DFT results

crystal; space group; case; theory; remark; result
Al0.67Sc0.33N:Ca (layered hexagonal, planarity enforced, Ca = 18.8% of cations, compensating V_N = 6.25% of N sites); -; stress-free, one quasi-random Al23Sc16Ca9N45 cell; r2SCAN+rVV10; -; "volume per cation 24.40 Å^3; c/a ratio 1.257"
non-crystalline Si3N4 with 4.3 surface NH2 and 4.3 surface NH per square nanometer; -; "reaction Hhfac → hfac* + H* (by O-H scission, opening one of the surface's Si-N bonds; Hhfac = hexafluoroacetylacetone (enol)), 1.16 nm² cell, gas at 10 Pa"; transition-state theory on rev-vdW-DF2//r2SCAN+rVV10; "this method missed its lab check on sticking probabilities; its edge-sharing tetrahedra may be unusually reactive; one patch of a glass that a learned potential made; the slab has a lower form; with estimated vibrations"; log10 of the rate constant from the adsorbed state in s⁻¹ at 250 °C 10.8
Pd2 Sn1 Y1; Fm-3m, #225; r2SCAN structure; LAK + Boltzmann transport with a constant mean free path; "the same calculation in r2SCAN missed its lab check; the lattice has imaginary phonons at 295 K in one or more functionals"; "nH(295 K) from the magnitude of the mean Hall coefficient 1.65 ×10²² cm⁻³; 295 K Hall mobility per nm of MFP 2.63 cm² V⁻¹ s⁻¹"
freestanding (101)-oriented tetragonal ZrO2 (P42/nmc) thin film with a thickness of 6 cation layers; -; indexed on a 3.6 × 3.6 × 5.2 Å cell, bare, doped with 1 Sr for Zr and 1 O vacancy per 45 Å² cell, dopants in the outermost cation layer; one-shot HSE06 on r2SCAN+rVV10 orbitals and geometries; "the same calculation in r2SCAN+rVV10 missed its lab check; the doped film is only metastable with the dopants in the middle"; segregation energy from the film's middle (negative if favorable) -1.881 eV per Sr
Al3 V1; I4/mmm, #139; complex of one V atom on an Al site and one Al vacancy, D022 structure; DFT (r2SCAN); "not checked against measurements; uses lower magnetic states in which it wasn't relaxed"; binding energy of the complex for Al vacancy and V on Al's site (energy released on pairing) 0.25 eV
isolated Al⁰–Cu⁰ atom pair; -; lowest electronic state found, relative to the separate atoms; scalar-relativistic r2SCAN; not checked against measurements; "interaction energy ΔE_int at 1.1 Å 33.23 eV; interaction energy ΔE_int at 1.2 Å 20.85 eV; interaction energy ΔE_int at 1.3 Å 13.10 eV; interaction energy ΔE_int at 1.4 Å 8.048 eV; interaction energy ΔE_int at 1.5 Å 4.568 eV; interaction energy ΔE_int at 1.6 Å 2.099 eV"
La,Ge-codoped polar orthorhombic (Pca2_1) Hf0.5Zr0.5O2 with La on 12.5% and Ge on 6.25% of the cation sites and compensating vacancies on 3.12% of the O sites; -; stress-free, one quasi-random Hf13Zr13La4Ge2O62 cell; DFT (PBEsol); not checked against measurements; mean optical dielectric constant 5.16
isolated B⁰–Os⁰ atom pair; -; lowest electronic state found, head-on collision, by centre-of-mass energy; scalar-relativistic CCSD(T); not checked against measurements; "turning-point distance for a collision energy of 1000 eV 0.4186 Å; turning-point distance for a collision energy of 3000 eV 0.2738 Å"